Formula, Symmetry, System, Method, Remark, Result
CsLaTe2, R-3m, "V(Te) (q = 0), 28-atom cell", M06-SX, "doubtful: a hybrid seldom loses a moment, so this one has probably kept a false state from its start", theoretical widest gap near the Fermi level 2.445 eV; net spin moment of the cell 0.000 μB; largest spin moment on one atom 0.001 μB
HfZrCoAs, P21/m, -, DFT-r2SCAN, -, shortest distance between two atoms 2.428 Å
TaWMo4Al2, R-3m, "V(Al) (q = 0), 32-atom cell", DFT-PBEsol, -, density of states within about 0.4 eV of the Fermi level 0.668 states/eV per atom
Ca2OsInO6, P21/c, -, DFT (LDA), not the ground state, largest spin moment on one atom 1.799 μB
NaLi2BiBr6, R3, "Bi(Li) (q = 0) (site 1 of 2), 40-atom cell, from the pure elements", vdW-DF3-opt1, doubtful: it includes the strain energy of another functional's geometry, formation energy 3.80 eV
CoNi2, -, "film, in (0001) orientation,, about 12 Å thick ({111} on the underlying cubic axes)", BLYP, -, density of states within about 0.2 eV of the Fermi level 1.307 states/eV per atom; spin polarisation near the Fermi level -76.28 %; largest spin moment on one atom 1.699 μB
(11-20) ordered In0.25Al0.75P0.25As0.75 surface, R3m, 10.1 Å film, DFT (LDA), doubtful: it includes the strain energy of another functional's geometry, surface energy 0.86 J/m²
ordered In2.5Al0.5NAs2, P3m1, "V(In) (q = 0) (site 4 of 5), 36-atom cell", DFT-PBEsol, -, density of states within about 0.4 eV of the Fermi level 0.231 states/eV per atom
CaSi2O5, P-1, "Sb substituting for Si (site 5 of 5), 1 in 8", DFT-PBEsol, -, substitution energy 6.92 eV
(1 0 0) PtPdZn4 surface, C2/m, 12.2 Å film, DFT-PBEsol, -, surface energy 1.11 J/m²
CrMnSe4, P2/m, "nanosheet, 1 layer", DFT-HSE06, -, work function 6.07 eV
CoSe, R-3m, "sheet, 1 layer", PBEsol+DMFT, -, theoretical band gap 0.00 eV
Mg3PdGa, Pmmn, -, rev-vdW-DF2, -, density of states within about 0.4 eV of the Fermi level 0.343 states/eV per atom
Zr6AuGa, Pm-3, "Zn substituting for Ga, 1 in 4", GAM, -, density of states within about 0.4 eV of the Fermi level 1.025 states/eV per atom
(1 0 0) Ba3Al2GeSi surface, Imm2, 10.7 Å film, DFT-r2SCAN, -, mean distance to the nearest neighbour 2.931 Å; distance between the film's outermost nuclei 9.373 Å; shortest distance between two atoms 2.403 Å
Hf3Zr2TaN6, P3m1, "C(N) (site 5 of 6), 1 in 24", DFT-PBEsol, -, substitution energy 1.27 eV